| Formula | System | Theory | Average C–Al bond length over 3 bonds to the defect C [Å] |
|---|---|---|---|
| alpha-Al2O3 | carbon-copper pair (C(O)–Cu(i)), C1 geometry, q = 0 | HSE06 at r2SCAN's lattice | 1.919 |
| wurtzite AlN | carbon-titanium pair (C(N)–Ti(Al)), q = -1, point group Cs | RPBE at r2SCAN's lattice | 1.906 |